DFT results

Task: estimate the DD-PBE0 on HSE06 geometries result for a Tc substitutional on Al in aluminium nitride (charge +2, spin 1, about C3v symmetry, nucleus: N with 4 Al at 1.87 to 1.90 Å, 3.7 Å from the atom with the most spin, mean of 6 alike).
Answer: isotropic ¹⁴N hyperfine coupling a 0.41 MHz, axial ¹⁴N hyperfine coupling b (A∥ = a + 2b) 0.14 MHz, quadrupole coupling eQVzz/h of ¹⁴N 0.05 MHz and net spin on the atom (in its Voronoi cell) 0.004 electrons